Simulation summary

Formula & Symmetry & System & Theory & Remark & Result \\
\hline
polar orthorhombic (Pca21) Hf0.5Zr0.5O2 with Sr on 6.25% of the cation sites and compensating vacancies on 3.12% of the O sites & - & stress-free, one quasi-random Hf15Zr15Sr2O62 cell & DFT-HSE06 & not checked against measurements & average ion-clamped dielectric constant ε∞ 4.44 \\
zinc-blende InP & F-43m & interstitial Pt & r2SCAN+rVV10 & the spin is unsure; a lower state may be missing & unpaired-spin count for q = +2 0.0; unpaired-spin count for q = +1 1; unpaired-spin count for q = 0 0.0; m_loc(Pt), q = +1, PAW-sphere projection 0.22 μB \\
the gas-phase reaction BMe2(NEtMe) → BMe2 + NEtMe & - & - & a collision-limit estimate on r2SCAN-D4//PBE0-D3(BJ) & not checked against measurements & common logarithm of an upper bound on the high-pressure-limit rate constant in s⁻¹ at 200 °C -31.9; common logarithm of an upper bound on the high-pressure-limit rate constant in s⁻¹ at 300 °C -22.7; common logarithm of an upper bound on the high-pressure-limit rate constant in s⁻¹ at 400 °C -16.3 \\
MgO & Fm-3m & vacancy of Mg next to interstitial H, charge 0, spin 1/2, about C4v symmetry, nucleus: Mg with 6 O at 2.04 to 2.15 Å, 2.14 Å from the atom with the most spin, mean of 4 alike & PBEsol on HSE06 geometries & HSE06, which gave the structure, may spread the hole too far; the isotropic part lacks core polarization & isotropic HFCC of magnesium-25 1.83 MHz; dipolar hyperfine constant b(²⁵Mg) with A∥ = a + 2b -0.11 MHz \\
YAG (YAG) & - & substitutional molybdenum impurity at the yttrium site (Mo_Y), each chemical potential set to the energy per atom of the pure element & DFT-HSE06 & a hybrid suits this metal reservoir poorly; not checked against measurements & formation energy for EF in the middle of the band gap 6.43 eV; favored charge state for the Fermi level at the gap center 1 e; formation energy in the +3 charge state with the Fermi level at the valence band maximum 0.69 eV; formation energy in the +2 charge state with the Fermi level at the valence band maximum 1.27 eV; formation energy in the +1 charge state with the Fermi level at the valence band maximum 3.28 eV; formation energy in the 0 charge state with the Fermi level at the valence band maximum 7.10 eV \\
β-silicon nitride & P63/m & substitutional selenium impurity at the nitrogen site (Se_N), at the N site with 3 Si neighbors (average distance 1.73 Å), spin moment 0 μB in the +1 charge state and 1 μB in the 0 charge state, with the +1 charge state in a metastable structure & HISS + one-dimensional multiphonon theory with HSE06 coupling & one charge is never the lowest (negative U); one vibration describes it poorly; such values missed their lab check badly, and real capture can be far faster & direct multiphonon hole capture cross-section at 300 K, charge state 0 7.5e-22 cm² \\
NH3* → NH2* + H* on Ru(0001) already carrying 9.8 × 10¹⁴ NH/cm² & - & slab area 1.02 × 10⁻¹⁴ cm² per cell & rev-vdW-DF2 & not checked against measurements; the layer rearranges into a higher form than its reference, and a lower one may exist & energy change of the surface reaction, each species adsorbed on its own 0.38 eV \\
the aqueous cleavage of the Si-O bond of Si(OSiH3)3-OH (a cluster model of SiO2) by H2SO4 & - & 3 further explicit waters, etchant at 1 mol/L, its parts already together, associative path & ωB97M-V/SMD//B3LYP-D4 & this method missed its lab check & Gibbs free energy of the reactant complex relative to the separated reactants at 25 °C 23.5 kJ/mol; ΔG_TS1 referenced to the separate reactants (Si–O bond making and H transfer, T = 25 °C) 73.6 kJ/mol; ΔGIM relative to the sum of the isolated reactants (adduct intermediate, T = 25 °C) 64.6 kJ/mol; free energy of the second transition state (Si–O bond breaking and hydrogen transfer) with respect to the isolated reactants at 25 °C 66.3 kJ/mol; Gibbs energy ΔG of the post-reactive complex relative to the reactants at infinite separation (25 °C) 19.3 kJ/mol \\